Calculated properties

A nanosheet of Mo2SSe3 (space group Cm, monoclinic) (2 layers thick) was studied in optB88-vdW, where its calculated minimum direct band gap equals 1.190 eV.
Within HSE06@PBE, a nanosheet of BiSbS3 (space group R3m, rhombohedral) (3 layers thick) is found to have a calculated minimum direct band gap of 0.958 eV.
The (001) surface of cubic SnTe (film 15.7 angstroms in thickness) was studied in HSE06 hybrid DFT, where its calculated minimum direct band gap equals 0.482 eV. Experimentally, bulk SnTe (NaCl type, Fm-3m) has a band gap of 0.3 eV.
A (001)-oriented film of CaO (calcium oxide) (~14 Å thick) was studied in HSE06 hybrid DFT, where its calculated minimum direct band gap equals 3.971 eV.